DFT results

formula, system, functional, remark, "common logarithm of the barrier-crossing frequency per free site, in s⁻¹, from the gas at 1 Torr and 100 °C", "common logarithm of the barrier-crossing frequency per free site, in s⁻¹, from the gas at 1 Torr and 200 °C", "common logarithm of the barrier-crossing frequency per free site, in s⁻¹, from the gas at 1 Torr and 300 °C", "common logarithm of the barrier-crossing frequency per free site, in s⁻¹, from the gas at 1 Torr and 400 °C", log10 k_ads→TS (k in s⁻¹) at 100 °C, log10 k_ads→TS (k in s⁻¹) at 200 °C
α-cristobalite SiO2(101) surface with a single-silanol density of 4.9 nm⁻², "reaction O-SiH2(SiH3)* + O3 → O-SiH(SiH3)(OOOH)* (oxidant's insertion; following O-H* + Si3H8 → O-SiH2(SiH3)* + SiH4; the grafted Si is bonded to one O of the surface), 1.63 nm² cell", transition-state theory on r2SCAN+rVV10, not checked against measurements; one determinant describes ozone poorly, 4.2, 3.7, 3.4, 3.3, 10.0, 10.5